First-principles data

crystal; system; functional; remark; ΔE vs. wurtzite (B4) [meV per formula unit]
layered hexagonal GaN alloyed with Ca and Ta (4.17% and 2.08% of the cation sublattice, respectively), flat layers imposed; 0 GPa, Ga₄₅Ca₂TaN₄₈ quasirandom supercell, single configuration; r2SCAN; not checked against measurements; 432.5
layered hexagonal AlN alloyed with Zn and Hf (8.33% and 8.33% of the cation sublattice, respectively), flat layers imposed; 0 GPa, Al₄₀Zn₄Hf₄N₄₈ quasirandom supercell, single configuration; LDA; not checked against measurements; 151.5
zinc blende Ga₀.₇₅Sc₀.₂₅N with O on 12.5% of the anion sites and compensating vacancies on 4.17% of the cation sites; 0 GPa, Ga₃₄Sc₁₂N₄₂O₆ quasirandom supercell, single configuration; HSE06 on r2SCAN+rVV10 geometries; not checked against measurements; 59.6
Al₀.₆₇Sc₀.₃₃N:Ca (rock salt, 6.25 cation% Ca, 2.08% of N sites vacant for charge compensation); 0 GPa, Al₂₉Sc₁₆Ca₃N₄₇ quasirandom supercell, single configuration; PBEsol; the same calculation in r2SCAN+rVV10 missed its lab check; 29.8
zb-ZnO:Li,B with Li on 16.7% and B on 16.7% of cation sites; 0 GPa, Zn₃₂Li₈B₈O₄₈ quasirandom supercell, single configuration; HSE06 on r2SCAN+rVV10 geometries; not checked against measurements; 3.8
planar-constrained hexagonal h-AlN with 4.17% of the cations replaced by In; 0 GPa, Al₄₆In₂N₄₈ quasirandom supercell, single configuration; HSE06 on r2SCAN+rVV10 geometries; not checked against measurements; 245.2
(Be, O)-codoped GaN in the layered hexagonal structure (buckling fixed at zero, 8.33% cation and 8.33% anion substitution, respectively); 0 GPa, Ga₄₄Be₄N₄₄O₄ quasirandom supercell, single configuration; PBEsol; not checked against measurements; 416.5
Ti-doped rocksalt ZnO with Ti on 2.08% of cation sites and charge-compensating cation vacancies on 2.08%; 0 GPa, Zn₄₆TiO₄₈ quasirandom supercell, single configuration; r2SCAN+rVV10; this method missed its lab check; 113.9
In-doped zinc-blende GaN (4.17% of cations replaced); 0 GPa, Ga₄₆In₂N₄₈ quasirandom supercell, single configuration; r2SCAN+rVV10; not checked against measurements; 13.9
zb-AlN:Zn,Hf with Zn on 16.7% and Hf on 16.7% of cation sites; 0 GPa, Al₃₂Zn₈Hf₈N₄₈ quasirandom supercell, single configuration; LDA; not checked against measurements; 28.9
rock-salt AlN co-doped with 25 at.% Mg and 25 at.% Ti (cation basis); 0 GPa, Al₂₄Mg₁₂Ti₁₂N₄₈ quasirandom supercell, single configuration; HSE06 on r2SCAN+rVV10 geometries; the same calculation in r2SCAN+rVV10 missed its lab check; 26.6
zb-AlN:Zn,Ti with Zn on 12.5% and Ti on 12.5% of cation sites; 0 GPa, Al₃₆Zn₆Ti₆N₄₈ quasirandom supercell, single configuration; LDA; not checked against measurements; 8.8